formula  system  method  remark  result
bare TiN(100)  WOCl4 adsorbed on a full inhibitor layer of aniline (bound by aniline → C6H6N* + ½ H2; 4.5 per nm²), less one molecule per cell,, 1.78 nm² cell  r2SCAN+rVV10  -  d_min(Cl_molecule–Ti_surface) 2.40 Å; d_min(W_molecule–N_surface) 2.11 Å; d_min(O_molecule–Ti_surface) 1.99 Å; z(W, precursor) − z(top heavy atom, undisturbed layer) -3.6 Å; net QTAIM (Bader) charge of the adsorbed species -1.33 e
bare Ru(0001)  reaction [C7H7N]H* + Hf(NMe2)4 → [C7H7N]Hf(NMe2)3* + HNMe2 (Hf(NMe2)4 = tetrakis(dimethylamido)hafnium) at a full inhibitor layer of p-toluidine (bound by toluidine → C7H8N* + ½ H2; 1.9 per nm²), 1.57 nm² cell, gas at 10 Pa  transition-state theory on rev-vdW-DF2//r2SCAN+rVV10  not checked against measurements; with estimated vibrations  log10(net TOF / s⁻¹) at 150 °C, without competing reactions -7.4; log10(net TOF / s⁻¹) at 250 °C, without competing reactions -7.3; log10(net TOF / s⁻¹) at 350 °C, without competing reactions -7.2
amorphous SiO2 surface with an OH density of 4.1 nm⁻²  reaction O-H* + Ir(MeCp)(chd) → O-Ir(MeCp)(chd·H)* (Ir(MeCp)(chd) = (1,3-cyclohexadiene)(methylcyclopentadienyl)iridium), 1.45 nm² cell, gas at 10 Pa  transition-state theory on ωB97M-V//r2SCAN+rVV10  r2SCAN+rVV10 missed its lab check on sticking probabilities; one patch of a glass that a learned potential made; the saddle may be that of another motion; the slab has a lower form; with estimated vibrations  log10[k(250 °C)/s⁻¹] for the adsorbed precursor state reacting 2.3
amorphous HfO2 surface with an OH density of 6.7 nm⁻²  reaction O-[C8H11O2Si]* + HfCp(NMe2)3 → O-Hf(C5H5)(NMe2)2* + [C8H11O2Si]NMe2* (HfCp(NMe2)3 = (cyclopentadienyl)tris(dimethylamido)hafnium) at a full inhibitor layer of trimethoxy(phenyl)silane (bound by SiPh(OMe)3 + H* → SiC8H11O2* + CH4O; 2.5 per nm²), less one molecule per cell,, 1.19 nm² cell, gas at 10 Pa  transition-state theory on optB88-vdW//r2SCAN+rVV10  not checked against measurements; a spectator ligand has slipped on or left its metal; an unconfirmed saddle; one patch of a glass that a learned potential made; other bonds change too; the product can fall back, so it assumes a further step that takes 1 s; the reference layer relaxed to a lower form; with estimated vibrations  log10(net TOF / s⁻¹) at 150 °C, without competing reactions -22.8; log10(net TOF / s⁻¹) at 250 °C, without competing reactions -21.5; log10(net TOF / s⁻¹) at 350 °C, without competing reactions -20.9
β-Si3N4(0001) with 6.0 OH and 6.0 NH per nm², carrying the product of O-H* + Ru(acac)2(CO)2 → O-Ru(acac)(CO)2* + Hacac  reaction Ru(acac)(CO)2* + H2 → RuH(CO)2* + Hacac, 1.50 nm² cell, gas at 10 Pa  transition-state theory on r2SCAN+rVV10  not checked against measurements; the precursor's own reaction is doubtful; the slab has a lower form  Arrhenius activation energy for reaction from the adsorbed state (250 °C) 0.75 eV; log10(A / s⁻¹) for the reaction from the adsorbed state at 250 °C 12.7; log10[k(250 °C)/s⁻¹] for the adsorbed precursor state reacting 5.5; decadic logarithm of the reverse reaction rate constant, k in s⁻¹, at 250 °C 4.1; −kB d ln k_des/d(1/T) of the gaseous product at 250 °C 1.18 eV; log10(A_des / s⁻¹) for the gaseous product at 250 °C 17.9
bare W(110) slab  MoF6 adsorbed on a full inhibitor layer of butanal (bound by butanal → C4H7O* + ½ H2; 4.0 per nm²), less one molecule per cell,, 1.48 nm² cell  transition-state theory on r2SCAN+rVV10  not checked against measurements; with estimated vibrations  Ea(molecular desorption, 400 °C) in the Arrhenius rate law 3.37 eV; log10 A (s⁻¹), molecular desorption, 400 °C 16.6; 250 °C rate constant for desorption as the intact molecule, as log10(k/s⁻¹) -15.9; 400 °C rate constant for desorption as the intact molecule, as log10(k/s⁻¹) -8.6; 550 °C rate constant for desorption as the intact molecule, as log10(k/s⁻¹) -4.1
bare Cu(111) slab  HfCl4 adsorbed on a full inhibitor layer of methanesulfonic acid (bound by MeSO3H → CH3SO3* + ½ H2; 5.4 per nm²), 1.48 nm² cell, gas at 10 Pa  transition-state theory on optB88-vdW//r2SCAN+rVV10  not checked against measurements; the reference layer relaxed to a lower form; with estimated vibrations  log10(equilibrium coverage) of the molecularly adsorbed species at 250 °C, as a fraction of sites and with reactions neglected -2.6
amorphous TiO2 surface with 4.1 OH groups per nm² after tetrakis(dimethylamido)molybdenum reacts with O-H* to form O-Mo(NMe2)3* and release dimethylamine  reaction Mo(NMe2)3* + H2 → MoH(NMe2)2* + HNMe2, 1.46 nm² cell  r2SCAN+rVV10  its electronic state is in doubt; one patch of a glass that a learned potential made; the precursor's own reaction is doubtful  bond distance of the new Mo-H bond in the final state 1.71 Å
amorphous Al2O3 surface with an OH density of 7.2 nm⁻²  reaction O-[C4H12NSi]* + MoO2(acac)2 → O-MoO(acac)2(O[C4H12NSi])* (MoO2(acac)2 = bis(acetylacetonato)dioxomolybdenum) at a full inhibitor layer of bis(dimethylamino)dimethylsilane (bound by SiMe2(NMe2)2 + H* → SiC4H12N* + C2H7N; 1.8 per nm²), 1.11 nm² cell  rev-vdW-DF2//r2SCAN+rVV10  not checked against measurements; one patch of a glass that a learned potential made; the slab has a lower form  apparent barrier (transition state vs. separated reactants) 1.91 eV; reaction energy with the products still adsorbed, referenced to the separated reactants -0.32 eV
amorphous WO3 with 4.1 OH per nm² (a model of tungsten's native oxide), carrying the product of O-H* + RuCp2 → O-Ru(C5H5)* + CpH  reaction Ru(C5H5)* + H2 → RuH(C5H5)* + H* (with that H on an atom that held the fragment), 1.46 nm² cell  r2SCAN+rVV10  one patch of a glass that a learned potential made; the precursor's own reaction is doubtful  atoms-in-molecules (AIM) charge of the reacting O atom at the transition state -1.11 e; atoms-in-molecules (AIM) charge of the reacting Ru atom at the transition state 0.92 e
(2×1)-reconstructed Si(100) with each dimer capped by one NH2 and one H (NH2 groups all on the same side of the row)  reaction [C4H9S]* + Ru(EtCp)2 → EtCp* + [C4H9S]Ru(EtCp) (Ru(EtCp)2 = bis(ethylcyclopentadienyl)ruthenium) at a full inhibitor layer of butanethiol (bound by BuSH + NH2* → C4H9S* + NH3; 3.4 per nm²), less one molecule per cell,, 1.18 nm² cell  HSE06-D3(BJ)//r2SCAN+rVV10  not checked against measurements  ΔEr for non-interacting reactants going to non-interacting products 2.47 eV
amorphous MoO3 with 4.1 OH per nm² (a model of molybdenum's native oxide), carrying the product of Ru(cymene)(chd) → Ru(cymene)* + chd  reaction Ru(cymene)* + H2 → Ru(H2)* + cymene, 1.46 nm² cell, gas at 10 Pa  transition-state theory on r2SCAN+rVV10  not checked against measurements; a lower path may exist; from a constrained structure, not a true saddle; includes a rearrangement of the surface; one patch of a glass that a learned potential made; the precursor's own reaction is doubtful; with estimated vibrations  Arrhenius activation energy for reaction from the adsorbed state (250 °C) 1.17 eV; log10(A / s⁻¹) for the reaction from the adsorbed state at 250 °C 14.2; log10[k(250 °C)/s⁻¹] for the adsorbed precursor state reacting 3.0
bare Mo(110) slab  reaction MoF6 → MoF4* + F* + F* at a full inhibitor layer of butanal (bound by butanal → C4H7O* + ½ H2; 5.9 per nm²), 1.54 nm² cell, gas at 10 Pa  transition-state theory on r2SCAN+rVV10  not checked against measurements; each molecule is taken to wait as the bound ion; from a constrained structure, not a true saddle; the adsorbed precursor is ionized, so this holds only at about one per cell; the inhibitors move aside, over an unknown barrier; the top may be a constrained point on the way into the layer; with estimated vibrations  Arrhenius activation energy for reaction from the adsorbed state (400 °C) 1.69 eV; log10(A / s⁻¹) for the reaction from the adsorbed state at 400 °C 12.2; log10[k(400 °C)/s⁻¹] for the adsorbed precursor state reacting -0.5